Computed values

r2SCAN meta-GGA predicts that an O atom (bonded to 2 Ga and 1 Zn at 1.81 to 1.98 Å) in amorphous InGaZnO4 of low density (4.75 g/cm³) (defect-free, quenched sample 5) (remark: such values missed their lab check; a learned potential made the glass) has an electric quadrupole coupling constant C_Q of the O-17 nucleus of 5.29 MHz and an asymmetry parameter η of the electric field gradient tensor of 0.53.
r2SCAN+rVV10 on rev-vdW-DF2 geometries gives an ordered monolayer of the silanetriol C12H28O3Si (O-H* + R-Si(OH)3 → O-Si(OH)2R* + H2O, R = dodecyl) on (0001)-oriented β-Si3N4 functionalized with OH (6.0 nm⁻²) and NH (6.0 nm⁻²) (2 molecules/nm², 1 per cell) (remark: not checked against measurements; the silanes aren't cross-linked) an energy change per molecule on reaction of the gas with the uncoated surface (negative if energy is released) of -1.57 eV.
RPBE//rev-vdW-DF2 predicts that Al(CH3)3(a) + RhCl3(a) → Al(CH3)3Cl(a) + RhCl2(a) on a Rh(111) surface (remark: close to its periodic image, so may depend on the cell's size; only an estimate, as no saddle converged; further bonds break past the saddle) has an Ea relative to separately adsorbed reactants of 0.87 eV.
HSE06 hybrid DFT gives C on O's site in alpha-Al2O3 (space group R-3c) (charge +1, spin 1/2, about C1 symmetry) (remark: this charge is never the stable one) a total spin population on the Al atoms of 0.10 electrons, a total spin population on the C atoms of 0.68 electrons and a total spin population on the O atoms of 0.21 electrons.
r2SCAN + dilute-defect thermodynamics gives the Va_{Al} defect in cubic Al2Y (space group Fd-3m) (remark: this method missed its lab check on diffusion in compounds) an Arrhenius formation energy at 300 °C at exact stoichiometry of 1.74 eV, an E_f^eff (300 °C, 0.2 at.% excess Al) of 2.34 eV and an E_f^eff (300 °C, 0.2 at.% excess Y) of 1.04 eV.
r2SCAN+rVV10 predicts that a Hf atom (in C10H11HfO; bonded to O and 10 C, and to O of the surface) of the adsorbed product of the step O-Hf(C5H5)2Cl* + H2O → O-Hf(C5H5)2(OH)* + HCl (earlier: HfCp2Cl2 binds at O-H and loses Cl as HCl) on hydroxylated α-cristobalite SiO2(101) (single silanols, 4.9 OH/nm²) (coverage = 0.61/nm2) (remark: the product may have lower forms) has a bond distance R(Hf–O) of 2.00 Å, a Hf-C bond length (min) of 2.51 Å, a max. Hf-C bond distance of 2.54 Å, an adsorbate–surface Hf–O bond length of 1.97 Å and a Δz above the uppermost heavy atom of the adsorbate-free surface of 1.7 Å.
ωB97M-V//ωB97X-D3(BJ) predicts that the gas-phase ligand exchange TaF5 + BCl3 → TaClF4 + BCl2F has an Eckart tunneling correction factor for the highest transition state at 100 °C of 1, an Eckart tunneling correction factor for the highest transition state at 200 °C of 1, an Eckart tunneling correction factor for the highest transition state at 300 °C of 1 and an Eckart tunneling correction factor for the highest transition state at 400 °C of 1.
CCSD(T)//PBE0-D3(BJ) predicts that the gas-phase reaction Al(CF3)Cl2 → AlCl2 + CF3 (remark: not checked against measurements) has a bond-breaking enthalpy at 298 K of 318.1 kJ mol⁻¹.
transition-state theory on PBEsol with r2SCAN+rVV10's prefactor gives an isolated W adatom on a pseudomorphic Nb monolayer on Mo(110) (remark: not checked against measurements; the added element's arrangement is assumed) a k_hop per path along the easiest direction (T = 25 °C) of 71000 s⁻¹, a k_hop per path along the easiest direction (T = 100 °C) of 2.1e+06 s⁻¹, a k_hop per path along the easiest direction (T = 250 °C) of 9.6e+07 s⁻¹ and a k_hop per path along the easiest direction (T = 400 °C) of 8.1e+08 s⁻¹.
transition-state theory on optB88-vdW//r2SCAN+rVV10 predicts that tricarbonyl(1,3-cyclohexadiene)ruthenium adsorbed on a full inhibitor layer of butanethiol (bound by BuSH → C4H9S* + ½ H2; 5.6 per nm²), less one molecule per cell, on pristine (100) surface of TiN (1.78 nm² of surface per supercell) (remark: not checked against measurements; the reference layer relaxed to a lower form; with estimated vibrations) has a log10 of the molecular desorption rate constant in s⁻¹ at 150 °C of 10.9 and a log10 of the molecular desorption rate constant in s⁻¹ at 250 °C of 12.3.
r2SCAN+rVV10//rev-vdW-DF2 gives the reaction Al(C2H5)Cl* → AlCl* + C2H5* on Al/Sc-terminated Al3Sc(111) (remark: this method puts whole depositions too far uphill) a ΔEr (each adsorbed species calculated separately) of 0.20 eV.
r2SCAN meta-GGA gives vanadium incorporated on the titanium sublattice in rutile (titanium dioxide) a N_unpaired (q = +1) of 0.0, a N_unpaired (q = 0) of 1, a N_unpaired (q = -1) of 2, a N_unpaired (q = -2) of 3, a m_loc(V), q = 0, PAW-sphere projection of 0.95 μ_B and a m_loc(V), q = -1, PAW-sphere projection of 1.67 μ_B.
HSE06 + Boltzmann transport with a constant mean free path gives tetragonal LuCuAs2 (space group P4/nmm) (cell and coordinates from the r²SCAN meta-GGA) (remark: the same calculation in r2SCAN missed its lab check; the mean Hall coefficient's sign depends on the scattering that is assumed; so anisotropic that a polycrystal's value can lie far from the mean; numerically unsure, as it hardly conducts in one direction) an apparent carrier density 1/(e·abs(⟨RH⟩)) at 295 K of 12.1 ×10²² cm⁻³.
r2SCAN+rVV10 gives an unsupported 8-cation-layer (101) slab cleaved from ferroelectric o-Hf0.5Zr0.5O2 (Pca21) (polar axis c, Hf and Zr in alternate planes, with 1 × (O replaced by N on the positive face and O replaced by F on the negative face) per 37 Å² cell) (remark: not checked against measurements) a tensile surface stress along the 5.04 Å in-plane lattice vector (compression negative) of -0.86 N/m, a diagonal component of the surface stress tensor perpendicular to the 5.04 Å lattice vector (tension taken as positive) of 3.79 N/m and a magnitude of the surface stress fxy (x along the 5.04 Å cell edge) of 0.67 N/m.
ωB97M-V//ωB97X-D3(BJ) predicts that the gas-phase dissociative electron attachment e⁻ + BaMe → Ba + CH3⁻ (remark: not checked against measurements) has a thermochemical threshold at 0 K of 1.65 eV.
HSE06 + Boltzmann transport with a constant mean free path predicts that cubic nickel beryllide (space group Pm-3m) (cell and coordinates from the r²SCAN meta-GGA) (remark: not checked against measurements; the lattice has imaginary phonons at 295 K in one or more functionals) has a transverse ordinary magnetoresistance Δρ/ρ0 (three-axis mean, B × mean free path = 100 T·nm) of 0.72 %, a transverse ordinary magnetoresistance Δρ/ρ0 (three-axis mean, B × mean free path = 1000 T·nm) of 24 %, an orbital LMR at B × MFP = 100 T nm (mean of three axes) of 0.076 % and an orbital LMR at B × MFP = 1000 T nm (mean of three axes) of 2.0 %.
PBEsol ΔSCF on r2SCAN+rVV10 geometries gives a Cl atom (in AlCl2; bonded to Al, and to Al of the surface) of reacted AlCl3 (split into AlCl2 (on Al and N) and Cl (on Al)) on bare, unpassivated (10-10) AlN (coverage = 1.08/nm2) (remark: its lab check passed, but had no case like this; other products may be lower) a Cl 2p3/2 binding energy (referenced to the vacuum level of the adsorbate-free surface, calibrated to one measured line) of 205.14 eV.
r2SCAN meta-GGA gives wurtzite-type Ga0.75Sc0.25N with gadolinium substituted on 2.08% of the cation sites (σ = 0, Ga35Sc12GdN48 SQS (one configuration), homogeneous P reversal, wurtzite → h-BN-like → inverted wurtzite) (remark: not checked against measurements) a polarisation switching barrier of 271.9 meV per formula unit and a ΔE between final and initial polarization states, E_final − E_initial, with dopants kept on their original sites of 5.0 meV per formula unit.
ωB97M-V//PBE0-D3(BJ) predicts that the gas-phase reaction NiCp2 + H2O → NiCp(OH) + CpH (remark: not checked against measurements; unsure, as CCSD(T) disagrees) has a reaction enthalpy change, ΔH_rxn (298 K) of 95.0 kJ mol⁻¹, a Gibbs free energy of reaction at 298 K and 1 bar of 77 kJ mol⁻¹, a Gibbs free energy of reaction at 500 K and 1 bar of 65 kJ mol⁻¹ and a Gibbs free energy of reaction at 700 K and 1 bar of 54 kJ mol⁻¹.
PBEsol + Boltzmann transport with a constant mean free path predicts that tetragonal SrRu2P2 (space group I4/mmm) (cell and coordinates from the r²SCAN meta-GGA) (remark: the same calculation in r2SCAN missed its lab check) has an apparent carrier density 1/(e·abs(⟨RH⟩)) at 295 K of 4.21 ×10²² cm⁻³ and a carrier Hall mobility normalised to a mean free path of 1 nm at 295 K of 0.725 cm²/(V s).
LAK on r2SCAN geometries predicts that rhombohedral InGaZnO4 (R3m) with Ge substituting for 25% of the In (3.1×10²¹ dopants per cm³) (non-SOC calculation, crystal with distinct Ga and Zn layers, ordered array of charge-neutral dopants, undoped lattice constants from r2SCAN) (remark: the same calculation in HSE06 missed its lab check) has a height of the Fermi level above the valence band top of 3.584 eV, an increase in the optical gap ΔEg,opt of 1.611 eV, a conduction-electron optical mass m_opt of 0.653 mₑ and an unscreened plasma energy ħω_p of 2.54 eV.
harmonic transition-state theory on RPBE//rev-vdW-DF2 predicts that the surface reaction Al(CH3)3(ads) + RuF5(ads) → Al(CH3)3F(ads) + RuF4(ads) on Al-terminated RuAl(100) (remark: a lower minimum lies just before the saddle; DFT didn't follow the whole path) has a base-10 logarithm of the per-site forward rate constant in s⁻¹ at 200 °C and unit coverages of 11.5, a base-10 logarithm of the per-site forward rate constant in s⁻¹ at 300 °C and unit coverages of 12.0 and a base-10 logarithm of the per-site forward rate constant in s⁻¹ at 400 °C and unit coverages of 12.3.
PBE0-D3(BJ)/SMD//B3LYP-D4 predicts that the aqueous cleavage of the In-O bond of In(OH)2(H2O)-OSn(OH)3 (a cluster model of an oxide of In, Ga, Zn or Sn, such as IGZO or ITO) by OH⁻ (3 additional explicit water molecules, 1 M etchant, hydrolysis) (remark: this method missed its lab check; includes the metal's uptake of water; the metal may hold too few waters; forms with a further bridge, which can be much lower, were left out) has a Gibbs free energy of the reactant complex relative to the separated reactants at 25 °C of -106.1 kJ mol⁻¹, a Gibbs energy of the activated complex for indium–oxygen bond rupture minus that of the isolated reactants at 25 °C of -70.1 kJ mol⁻¹ and a Gibbs energy ΔG of the post-reactive complex relative to the reactants at infinite separation (25 °C) of -81.7 kJ mol⁻¹.
ωB97M-V//ωB97X-D3(BJ) gives gaseous Ir(MeCp)(CO) (name: carbonyl(methylcyclopentadienyl)iridium) (remark: a ground state's spin is unsure) a proportion of C 2p character in the vertically ionised molecular orbital of 34 %, a proportion of Ir 5d character in the vertically ionised molecular orbital of 32 %, a proportion of Ir 6s character in the vertically ionised molecular orbital of 26 %, a vacated-MO fraction outside the free atoms' occupied AO shells (vertical ionization) of 4 % and an rms radius of the orbital vacated by ionization without geometry relaxation of 1.9 Å.